- Cr2Te2BrI, Pb dopant on a Cr site (next to 2 Br and 4 Te) in a sheet, 1/12 substitution: HSE06 (remark: doubtful) electron work function 6.09 eV
- tetragonal Nb2Pd (101) surface [I4/mcm], 6.0 Å thick: PBEsol electron work function 4.34 eV
- rhombohedral Ca4RhAu3 (10-10) surface [R-3m], 4.3 Å thick: PBEsol electron work function 2.67 eV
- CaAgGe2, (010)-oriented slab, around 8 Å in thickness, indices relative to the ordered structure's axes: v2-sregTM electron work function 4.09 eV
- tetragonal Ca4Zn3In (100) surface [I4/mmm], 13.0 Å thick: HSE06 electron work function 3.17 eV
- tetragonal Au8Sn (100) surface [I4/mmm], 8.8 Å thick: PBEsol electron work function 5.06 eV
- tetragonal Nb2W (001) surface [I4/mmm], 9.7 Å thick: HSE06 electron work function 3.90 eV
- tetragonal ZrCo2Ni4 (101) surface [I4/mmm], 3.7 Å thick: r2SCAN electron work function 4.90 eV
- orthorhombic Au5Ag6Zn (001) surface [Immm], 6.0 Å thick: r2SCAN+D4 electron work function 4.59 eV
- Ta5Se2, neutral Se vacancy in a sheet, 28-atom cell: MS0 (remark: doubtful) electron work function 3.85 eV
- tetragonal SrIrBN (100) surface [P4/nmm], 13.1 Å thick: r2SCAN+SOC electron work function 3.53 eV
- tetragonal URu2Si2 (100) surface [I4/mmm], 4.1 Å thick: PBEsol (remark: not the ground state) electron work function 4.64 eV
- Hf4ZnInC2 [P-6m2], (11-20) surface, 4.9 Å film: HSE06 electron work function 3.42 eV
- tetragonal UOSe (100) surface [P4/nmm], 5.7 Å thick: PBEsol (remark: doubtful) electron work function 4.10 eV
- Mg4Y3Cu2, (001) film, about 8 Å thick (on the ordered crystal's own axes), with La for the outermost Y: PBEsol electron work function 2.87 eV
- rhombohedral Nb6Cr7 (10-11) surface [R-3m], 4.2 Å thick: PBEsol electron work function 3.79 eV